DFT results

With r2SCAN with HSE06 band edges, we obtain for Nᵢ in BeGeN₂ in Pna2₁ a no. of unpaired electrons for defect charge +2 of 1, a no. of unpaired electrons for defect charge +1 of 2, a no. of unpaired electrons for defect charge 0 of 1, a no. of unpaired electrons for defect charge -1 of 0.00 and a no. of unpaired electrons for defect charge -3 of 0.00. Calculations on C on O's site in Sr2GeO4 in Pna21 (site 4a at 0.14 0.33 0.61) with r2SCAN with HSE06 band edges yield a no. of unpaired electrons for defect charge -2 of 0.00.